Calculated properties

clean TiN(100) slab, surface Ti atom (bonded to 5 N, and to N of the adsorbate; 0.1 Å below the adsorbate-free surface's top heavy atom) beside the adsorbed product of the step SiH2(NHtBu)2 → SiH2(NHtBu)* + NHtBu*, coverage 0.86 per nm² by r2SCAN ΔSCF on r2SCAN+rVV10 geometries (remark: its lab check passed, but had no case like this; the program warned about the relaxation's electronic state; its calibration, in a metal, may not carry over; the product may have lower forms) -> BE(Ti 2p3/2) relative to the Fermi edge with single-line experimental calibration 454.73 eV
bare C54-TiSi2(001), surface Ti atom (bonded to 6 Si, and to C of the adsorbate; 0.1 Å below the adsorbate-free surface's top heavy atom; one of 2 alike) beside reacted CF (split into C (on Si and Ti) and F (on Ti)), coverage 0.64 per nm² by r2SCAN ΔSCF on r2SCAN+rVV10 geometries (remark: its lab check passed, but had no case like this; the thin slab distorts; the surface is metastable, as it has a lower form; its calibration, in a metal, may not carry over; other products may be lower) -> BE(Ti 2p3/2) relative to the Fermi edge with single-line experimental calibration 453.83 eV
bare Ti(0001) slab, surface Ti atom (bonded to H and 9 Ti, and to C and Si of the adsorbate; 0.3 Å below the adsorbate-free surface's top heavy atom; one of 2 alike) beside reacted SiMe3Cl (split into C3H7Si (on Ti), 2 × H (on Ti) and Cl (on Ti)), coverage 0.84 per nm² by RPBE ΔSCF on r2SCAN+rVV10 geometries (remark: its lab check passed, but had no case like this; other products may be lower) -> BE(Ti 2p3/2) relative to the Fermi edge with single-line experimental calibration 453.58 eV, Ti 2p3/2 binding energy shift relative to the substrate peak -0.15 eV
TiN(111)/o-Hf0.5Zr0.5O2/TiN(111) heterostructure with extra O at an areal density of 5.6 nm⁻², Ti atom (bonded to 4 N at 2.05 to 2.13 Å and 2 O at 2.14 to 2.21 Å; bonded to the added N; in the electrode's outer plane that the polarization points towards) at N on O's site (1.5 Å outside the electrode's outer plane that the polarization points towards) in a stack by r2SCAN ΔSCF (remark: atoms' shifts narrowly missed their lab check; one small model of the interface; the oxide has a head-to-head domain wall) -> Ti 2p3/2 CEBE (zero at E_F, scale calibrated to one measured line) 454.86 eV, Ti 2p core-electron binding energy (CEBE) minus its mean inside the electrode without the defect -0.30 eV
TiN(001)–monoclinic HfO2(010)–TiN(001) sandwich structure, Ti atom (bonded to 5 N at 2.05 to 2.13 Å and 1 O at 2.14 Å; bonded to the added O; 2.1 Å into the electrode from the electrode's outer plane) at interstitial O (2.3 Å into the electrode from the electrode's outer plane) in a stack by LAK ΔSCF on r2SCAN geometries (remark: atoms' shifts narrowly missed their lab check; one small model of the interface; the stack has a lower, rebuilt form; includes a wider rearrangement of the stack; atoms move off their sites) -> Ti 2p3/2 CEBE (zero at E_F, scale calibrated to one measured line) 454.86 eV, Ti 2p core-electron binding energy (CEBE) minus its mean inside the electrode without the defect -0.11 eV
bare anatase TiO2(101), surface Ti atom (bonded to 5 O, and to Cl of the adsorbate; 0.6 Å below the adsorbate-free surface's top heavy atom) beside reacted SiHCl3 (split into Cl2HSi (on O and Ti) and Cl (on Ti)), coverage 0.86 per nm² by r2SCAN ΔSCF on r2SCAN+rVV10 geometries (remark: its lab check passed, but had no case like this; its calibration, in a metal, may not carry over; other products may be lower; less sure for a transition metal in a compound) -> Ti 2p3/2 core ionization energy (relative to the vacuum level of the surface with no adsorbate, calibrated using one experimental peak) 463.59 eV
clean NiSi(010) (Pnma setting, b the shortest axis), Ti atom (bonded to 4 I, and to 3 Si and 4 Ni of the surface) of intact adsorbed TiI4, coverage 0.89 per nm² by r2SCAN ΔSCF on r2SCAN+rVV10 geometries (remark: its lab check passed, but had no case like this; the thin slab distorts; the surface is metastable, as it has a lower form; partly dissociated, with a bond stretched by over 18%; its calibration, in a metal, may not carry over; at best metastable, as a reacted form is lower; less sure for a transition metal in a compound) -> BE(Ti 2p3/2) relative to the Fermi edge with single-line experimental calibration 454.50 eV